## Al(CH₃)₃ on Ni(111)
RPBE//rev-vdW-DF2 results
remark: the same calculation in rev-vdW-DF2 missed its lab check; some starts fell apart, so it may be short-lived
surface binding energy of the adsorbate, E_b (negative if bound): -0.16 eV
formation energy with Al(s), CH₄(g) and H₂(g) as reference states: 1.95 eV

## 4H-SiC (P63mc), interstitial Fe
r²SCAN results
remark: this charge state isn't settled
d_NN(Fe–C) at q = +1: 2.07 Å

## monoclinic HfO₂ (#14), Hᵢ defect, most stable geometry for each charge state
DD-r2SCAN results
remark: not checked against measurements
lowest diagonal component of the elastic dipole tensor in its principal axes, for charge state +1 and a Fermi level at the valence band edge (positive if it swells the crystal): -2.6 eV
middle of the three eigenvalues of the elastic dipole P, charge state q = +1, Fermi level pinned at the VBM, P > 0 for expansion: 0.2 eV
maximum principal elastic dipole, charge +1, E_F − E_VBM = 0 (positive for expansion): 5.4 eV

## gas-phase electron-impact dissociative ionization CF₃CH₂CHF₂ + e⁻ → F⁺ + CF₃CH₂CHF + 2e⁻, parent molecule: 1,1,1,3,3-pentafluoropropane
r2SCAN-D4//ωB97X-D3(BJ) results
thermodynamic threshold (T = 0 K): 22.45 eV

## amorphous oxide with a metal composition of In:Ga:Zn = 1:1:4, O atom (bonded to 1 Ga and 2 Zn at 1.79 to 1.96 Å), defect-free, melt-quenched sample 4
r2SCAN with semicore states results
remark: such values missed their lab check; a learned potential made the glass
oxygen-17 quadrupolar coupling C_Q: 4.33 MHz

## H-transfer step from adsorbed CH₃CH₂CH₃ to the Ru(101̄5) surface, CH₃CH₂CH₃* → CH₃CH₂CH₂* + H*
harmonic transition-state theory on RPBE//rev-vdW-DF2 results
log10 of the reverse rate constant in s⁻¹ at 300 °C, per site at unit coverages: 4.3
log10 γ at 300 °C, γ = reaction probability per gas-surface collision: -10.3

## OH-terminated α-cristobalite SiO₂(101) with 4.9 OH nm⁻² as single silanols, reaction O-GaMe2* + H → O-GaMe(CH2)* + H2 (hydrogen abstraction by a radical; following O-H* + GaMe3 → O-GaMe2* + CH4; the grafted Ga is bonded to one O and one OH of the surface), simulation box cross-sectional area: 1.63 nm2
transition-state theory on r2SCAN+rVV10 results
remark: not checked against measurements
decadic logarithm of the rate of passage over the barrier (s⁻¹ per empty site) starting from gas at 1 Torr and 100 °C: 3.5
decadic logarithm of the rate of passage over the barrier (s⁻¹ per empty site) starting from gas at 1 Torr and 200 °C: 3.9
decadic logarithm of the rate of passage over the barrier (s⁻¹ per empty site) starting from gas at 1 Torr and 300 °C: 4.1
decadic logarithm of the rate of passage over the barrier (s⁻¹ per empty site) starting from gas at 1 Torr and 400 °C: 4.3

## reaction in which aqueous peracetic acid oxidizes the silicon–hydrogen bond of the Si(GeH₃)₂(OH)-H cluster model for SiGe, with 3 extra water molecules treated explicitly, 1 mol L⁻¹ etchant, oxidation via a multistep mechanism
ωB97M-V/C-PCM//B3LYP-D4 results
remark: this method missed its lab check; the change with temperature is unreliable
log10(k_Eyring/s⁻¹) per bond at 80 °C with 1 mol/L etchant: -5.6

## C substituting for N at the 180° domain wall on (213̄0) in wurtzite AlN, inversion domain boundary (IDB*) stepping via migration of its kinks, kink spacing 2½ cells, +4% biaxial strain normal to the polar axis, q = -1, 83 Å² of wall per defect
PBEsol on r2SCAN+rVV10 geometries results
remark: not checked against measurements
clean-wall barrier for an equal wall area: 0.581 eV

## reaction cyclo[C(CH2CH3)CH2CH2CHCH]* → EtCpH* + H* on Ni-terminated δ-Ni2Si(100) (axes b < a < c), EtCpH: 1-ethylcyclopentadiene
rev-vdW-DF2 results
remark: this method missed its lab check
reaction barrier measured from the adsorbed reactant: 0.20 eV

## (CH3)2AlCl adsorbed on Si(100)-(2×1) with each dimer atom bonded to a single Br, molecularly adsorbed at 0.85 per nm²
ωB97M-V//r2SCAN+rVV10 results
remark: not checked against measurements; at best metastable, as a reacted form is lower in r2SCAN+rVV10
adsorption energy referenced to ½ [Me2AlCl]2: 0.20 eV

## β-Si3N4 (P63/m), C on N's site, charge 0, spin 1/2, on the N site with 3 Si at a mean 1.73 Å, about C3h symmetry, nucleus: N with 3 Si at 1.73 to 1.74 Å, 2.88 Å from the atom with the most spin, mean of 6 alike
HSE results
p contribution to the site's PAW-sphere spin magnetisation: 0.008 electrons